crystal & symmetry & case & method & remark & result \\
\hline
the reaction RuH(PF3)3* → RuH(PF3)2* + PF3* on Ru/Si-terminated CsCl-type RuSi(110) & - & - & rev-vdW-DF2 & this method puts whole depositions too far uphill & reaction energy with each species adsorbed separately -0.08 eV \\
clean Mo(110) & - & reaction [C4H9S]* + TaCl5 → Cl* + [C4H9S]TaCl4* at a full inhibitor layer of butanethiol (bound by BuSH → C4H9S* + ½ H2; 5.9 per nm²), less one molecule per cell,, lateral cell area 1.54 nm², under 10 Pa of gas & transition-state theory on rev-vdW-DF2//r2SCAN+rVV10 & not checked against measurements; from a constrained structure, not a true saddle; other bonds change too; the top may be a constrained point on the way into the layer; with estimated vibrations & log10 k$_{r}$ (reverse reaction, k$_{r}$ in s⁻¹) at 400 °C -5.6 \\
dehydrated a-SiO$_{2}$ (1.4 free OH nm⁻², strained and exposed Si) & - & reaction MoCl5 → MoCl4* + Cl* at a full inhibitor layer of butanethiol (bound by BuSH → C4H9S* + H*; 0.7 per nm²), lateral cell area 1.45 nm², under 10 Pa of gas & transition-state theory on rev-vdW-DF2//r2SCAN+rVV10 & not checked against measurements; one patch of a glass that a learned potential made; the slab has a lower form; with estimated vibrations & activation energy for reaction out of the adsorbed state from the Arrhenius equation at 400 °C 0.95 eV; lg(k/s⁻¹) for the reaction starting from the adsorbed state, 400 °C 6.1; log10 k$_{r}$ (reverse reaction, k$_{r}$ in s⁻¹) at 400 °C 3.1; log10 of the forward rate per site in s⁻¹ at 400 °C, ignoring the reverse reaction -3.4 \\
amorphous quaternary In-Ga-Zn-O oxide, In:Ga:Zn = 2:1:2 by atom count & - & - & HSE06 & a learned potential made the glass; this method's gaps are too narrow, to judge by measurements; larger cells give narrower gaps & computed bandgap with tail states included 2.32 eV \\
Pca2₁ Hf$_{0.5}$Zr$_{0.5}$O$_{2}$ with Y on 6.25% and Ta on 6.25% of the cation sites & - & no applied stress, one SQS realization with cell contents Hf$_{14}$Zr$_{14}$Y$_{2}$Ta$_{2}$O$_{64}$ & r2SCAN & not checked against measurements & B$_{H}$ 207 GPa; G$_{H}$ 108 GPa \\
hydroxyl-terminated α-Al$_{2}$O$_{3}$(0001) (15.3 μ-OH/nm²) & - & band of the bend of OH bonded to two Al and Hf (the higher in wavenumber of 2 such; 2 modes per cell) at the reacting site after the step O-HfCl3* + H2O → O-HfCl2(OH)* + HCl (earlier: HfCl4 binds at O-H and loses Cl as HCl), 1.4 nm² supercell & r2SCAN+rVV10 & not checked against measurements; the product may have lower forms & infrared intensity I$_{⊥}$ (per cell, field perpendicular to the surface plane) 85 km/mol \\
amorphous phase of In-Ga-Zn-O with 1:4:1 cation stoichiometry & - & O atom (neighbours Ga at 1.94 Å (which has 4 O), Ga at 2.00 Å (4 O), Ga at 2.01 Å (4 O); 1.81 Å from the defect) at an O vacancy (charge +1; the missing O was bonded to 3 Ga; nearest metals Ga at 1.8 Å, Ga at 2.0 Å, Ga at 2.2 Å, Zn at 2.9 Å and Ga at 2.9 Å) & HSE06 on r2SCAN geometries & not checked against measurements; a learned potential made the glass; it may ionize in a larger cell; this form is never the stable one in HSE06 & ¹⁷O isotropic hfcc -125 MHz; ¹⁷O hyperfine coupling A$_{xx}$ (smallest-magnitude principal value) -118 MHz; intermediate-magnitude ¹⁷O A-tensor principal component -119 MHz; principal ¹⁷O HFCC (largest in magnitude) -137 MHz \\
gas-phase dissociative electron attachment e⁻ + SnMe3(NSi2H6) → SnMe2(NSi2H6) + CH3⁻ & - & - & B2GP-PLYP-D3(BJ)//ωB97X-D3(BJ) & not checked against measurements & thermodynamic energy threshold E$_{thr}$ at 0 K 2.96 eV \\
Si & - & Zn at a substitutional site paired with Zn at a substitutional site, charge +1, spin 1/2, about C2h symmetry, nucleus: Si with 3 Si at 2.33 to 2.36 Å and 1 Zn at 2.41 Å, 4.05 Å from the atom with the most spin, mean of 4 alike & DD-PBE0 on HSE06 geometries & probably depends on the cell's size; sensitive to the k-mesh; rough, as it's sensitive to the k-mesh; the isotropic part lacks core polarization & ²⁹Si isotropic hf coupling (A$_{xx}$ + A$_{yy}$ + A$_{zz}$)/3 -4.99 MHz; axial spin-dipolar term b of the ²⁹Si A-tensor (A∥ = a$_{iso}$ + 2b) -4.29 MHz \\
CF$_{2}$ adsorbed on freestanding monolayer h-BN & - & undissociated, 0.74 molecules/nm² & r2SCAN+rVV10 & not checked against measurements & E$_{ad}$ (negative values indicate attraction to the surface) -0.21 eV \\
Cl-covered Si$_{0.5}$Ge$_{0.5}$(100)-(2×1) in which both atoms of every dimer carry one Cl each & - & reaction AsH3 → AsH2* + H*, 1.22 nm² surface unit cell & HSE06-D3(BJ)//r2SCAN+rVV10 & not checked against measurements; one random arrangement of the alloy & reaction energy to the adsorbed products, relative to the separated reactants 0.09 eV \\
metal-insulator-metal stack of monoclinic (010) HfO$_{2}$ with (001) TiN electrodes & - & O atom (bonded to 3 Hf at 2.08 to 2.23 Å; 2.3 Å from the defect's centre; 3.6 Å into the monoclinic HfO2(010) from the electrode's outer plane) at H on O's site (1.8 Å into the monoclinic HfO2(010) from the electrode's outer plane) in a stack & LAK ΔSCF on r2SCAN geometries & atoms' shifts narrowly missed their lab check; one small model of the interface; the stack has a lower, rebuilt form; the oxide's binding energies are probably too high & XPS binding energy of O 1s with respect to the Fermi level, calibrated to a single experimental line 531.16 eV \\
ZnEt2 adsorbed on a free monolayer of MoS2 & - & undissociated, 0.72 molecules/nm² & ωB97M-V//r2SCAN+rVV10 & not checked against measurements & E$_{ad}$ (negative values indicate attraction to the surface) -0.60 eV \\
Al & - & diffusion of the Zr$_\text{Al}$-V$_\text{Al}$ complex, path: the lowest for long-range travel & PBEsol & this method missed its lab check & lowest principal value of the migration dipole tensor, P$_{saddle}$ − ⟨P$_{ground}$⟩ with the ground state averaged over its orientations (positive when it dilates the lattice) -4.7 eV; middle eigenvalue of ΔP = P$_{saddle}$ − ⟨P$_{ground}$ state⟩, with ⟨ ⟩ the average over orientations (positive for lattice expansion) -2.7 eV; ΔP$_{max}$, largest principal elastic dipole of the transition state after subtracting the orientation-averaged ground-state dipole (positive for dilatation of the crystal) 5.9 eV \\
CoCp2 adsorbed on bare Pt(111) & - & undissociated, 0.94 molecules/nm² & r2SCAN+rVV10 & the program warned about an electronic state; at best metastable, as a reacted form is lower in r2SCAN+rVV10 & Bader charge on the adsorbate (net, positive for electron loss) 0.49 e; work function shift upon adsorption -2.27 eV; modulus of the adsorbate's Hirshfeld-projected spin magnetic moment 0.00 Bohr magnetons \\
a-In-Ga-O (cation ratio In:Ga = 3:1) & - & In atom (bonded to 5 O; 3.63 Å from the defect) at an O vacancy holding two H (charge 0; as two H on metals; the missing O was bonded to 3 In; nearest metals In at 1.9 Å, In at 2.1 Å, In at 2.1 Å, In at 3.7 Å and In at 3.7 Å) & LAK on r2SCAN geometries & such values missed their lab check, which had only other elements; a learned potential made the glass & ¹¹⁵In quadrupolar coupling constant C_Q -277 MHz \\
gaseous Nb2I10 in the saturated vapor over solid Nb2I10 & - & molecular crystal, space group P-1, 1 formula unit per primitive cell & r2SCAN-D4//rev-vdW-DF2 & the same calculation in rev-vdW-DF2 missed its lab check on differences between like compounds; melting and decomposition are ignored; the crystal's vibrations may need more k-points & y$_{i}$ at T$_{sat}$(1 Torr) 7.9e-07 \\
orthorhombic HfO$_{2}$ & #29 & Nb incorporated on the Hf sublattice & G₀W₀@r2SCAN + r2SCAN relaxation energies & less sure for a partly filled d or f shell; the host's gap may be too narrow; not converged with the cell's size; not checked against measurements & (+/0) thermodynamic transition level above the valence band edge 3.91 eV \\
clean Ru(0001) & - & ordered monolayer of the carboxylic acid C5H10O2 (R-COOH → RCOO* + ½ H2, R = butyl), 5.29 molecules/nm², 1 per cell & optB88-vdW on rev-vdW-DF2 geometries & this kind of calculation missed its lab check; such changes were mostly too negative; noisy by about 0.05 eV & ΔWF upon coating -1.80 eV \\
a-InGaZnO$_{4}$ (cooling rate 3 K/ps) & - & O atom (bonded to 1 In and 2 Ga at 1.83 to 2.14 Å), quenched, defect-free, sample ID 4 & LAK on r2SCAN geometries & such values missed their lab check; a learned potential made the glass & ¹⁷O quadrupolar coupling constant C_Q 5.80 MHz \\
Pca2₁ ZrO$_{2}$ with Ga on 12.5% and Ta on 12.5% of the cation sites & - & no applied stress, one SQS realization with cell contents Zr$_{24}$Ga$_{4}$Ta$_{4}$O$_{64}$ & LDA & linear only in small fields & direction-averaged clamped-strain static permittivity 27.0; static dielectric constant along the long a axis at fixed strain 21.0; ε$_{b}$ at fixed strain (static) 29.1; ε$_{c}$ at fixed strain (static, polar axis) 30.9 \\
the aqueous cleavage of the Si-C bond of Si(OH)3-C≡CH (a cluster model of a low-k film, as made or after a plasma) by water & - & 3 further explicit waters, in pure water, associative path & ωB97M-V/SMD//B3LYP-D4 & this method missed its lab check; the change with temperature is unreliable & Δ‡G at 80 °C (greatest increase from the reactants or any preceding local minimum) 112.0 kJ mol⁻¹; log₁₀(k$_{TST}$/s⁻¹) per bond (pure H₂O, 80 °C) -3.7; Δ‡G at 160 °C (greatest increase from the reactants or any preceding local minimum) 126.9 kJ mol⁻¹; log₁₀(k$_{TST}$/s⁻¹) per bond (pure H₂O, 160 °C) -2.3 \\
the gas-phase ion-pair formation e⁻ + GeH(NH2)3 → Ge(NH2)3⁺ + H⁻ + e⁻ & - & - & PBE0-D3(BJ)//ωB97X-D3(BJ) & not checked against measurements & thermodynamic energy threshold E$_{thr}$ at 0 K 8.77 eV \\
bare TiN(100) surface & - & tricarbonyl(2,3-dimethylbutadiene)ruthenium adsorbed on a full inhibitor layer of trimethoxy(propyl)silane (bound by Si(nPr)(OMe)3 → SiC5H13O2* + CH3O*; 1.7 per nm²), less one molecule per cell,, 1.78 nm² surface unit cell & transition-state theory on rev-vdW-DF2//r2SCAN+rVV10 & not checked against measurements; with estimated vibrations & Arrhenius activation energy E$_{a}$,des for desorption of the intact molecule, T = 250 °C 1.18 eV; log10 of the rate coefficient for molecular desorption in s⁻¹ at 150 °C 6.3; log10 of the rate coefficient for molecular desorption in s⁻¹ at 250 °C 9.0; log10 of the rate coefficient for molecular desorption in s⁻¹ at 350 °C 10.8 \\
initially bare β-Si3N4(10-10), after replacing 2 N by 3 O at 3.0 places per nm² & - & 1.32 nm² cell & r2SCAN+rVV10 & a rebuilt layer, which a real surface needn't reach; this coverage is unstable against its neighbours, or a lower structure was missed & vacuum level shift relative to the unmodified surface, referenced to the electrostatic potential deep in the slab -0.26 eV \\
amorphous phase of In-Ga-Zn-O with 1:3:2 cation stoichiometry & - & Zn atom (bonded to 4 O; 3.77 Å from the defect) at an O vacancy (charge 0; the missing O was bonded to 3 Ga; nearest metals Ga at 1.4 Å, Ga at 1.7 Å, Ga at 2.1 Å, Ga at 3.5 Å and Ga at 3.5 Å) & r2SCAN & not checked against measurements; a learned potential made the glass; with the core hole its sign may differ & initial-state Zn 1s binding energy relative to the average for zinc in the defect-free film -0.01 eV; initial-state Zn 1s core-level shift (CLS) from the same atom's binding energy in the pristine structure 0.03 eV \\
elementary step Al(CH$_{3}$)$_{3}$* + TiCl$_{4}$* → Al(CH$_{3}$)$_{3}$Cl* + TiCl$_{3}$* on the Al-terminated (110) surface of γ-TiAl & - & - & harmonic transition-state theory on r2SCAN+rVV10//rev-vdW-DF2 & the same calculation in rev-vdW-DF2 missed its lab check on barriers; only an estimate, as no saddle converged; the slab's lower magnetic state isn't used; further bonds break past the saddle & log10(k$_{f}$/s⁻¹) at 200 °C, per site at unit coverages -4.1; log10(k$_{f}$/s⁻¹) at 300 °C, per site at unit coverages -1.3; log10(k$_{f}$/s⁻¹) at 400 °C, per site at unit coverages 0.6 \\
P at the Ir/TiN coincidence phase boundary with (111) planes facing each other and N-terminated TiN & - & substitutional at the most loosely packed Ir site, 1.02 nm² per solute, 16:13 supercell matching, rotation 13.9°, in-plane strain in TiN of 0.8% and 0.8% & r2SCAN & not checked against measurements; an idealized interface, with no sites tried inside the TiN; the solute relaxes over 1 Å off that site & energy change on moving the solute from a substitutional site in bulk Ir to the segregation site -2.33 eV \\
free-standing Hf$_{0.5}$Zr$_{0.5}$O$_{2}$ slab (parent phase: monoclinic P21/c, orientation: (-111), cation layers: 6) & - & Hf and Zr in alternate planes, bare, doped with 2 Y for Hf and 1 O vacancy per 44 Å² cell, dopants in the second cation layer & r2SCAN+rVV10 & not checked against measurements; includes a move of the O vacancy to the surface; the k-mesh can miss a band edge & ionisation energy at the face closer to the dopants 6.04 eV; ionization energy I of the face farther from the dopants 6.82 eV; χ (dopant-side surface) 2.17 eV; E$_{vac}$ − E$_{CBM}$ at the far surface 2.95 eV; computed bandgap energy (counting any surface states) 3.87 eV \\
polar orthorhombic ZrO$_{2}$ doped with 3.12% Ca (cation-site basis) with both compensating (1.56%) and uncompensated (1.56%) vacancies on the O sites & - & no applied stress, one SQS realization with cell contents Zr$_{31}$CaO$_{62}$ & r2SCAN+rVV10 & - & mean Born dynamical charge of Ca 2.62 e; mean Born dynamical charge of Zr 5.30 e; mean Born dynamical charge of O -2.69 e \\
the gas-phase dissociative electron attachment e⁻ + Ta(NtBu)H3 → TaH3 + NtBu⁻ & - & - & r2SCAN-D4//ωB97X-D3(BJ) & not checked against measurements & thermodynamic energy threshold E$_{thr}$ at 0 K 6.20 eV \\
zinc-blende CdS & F-43m & interstitial O & HSE06 & - & shortest O–S separation, defect charge +1 1.56 Å; shortest O–S separation, defect charge 0 1.62 Å \\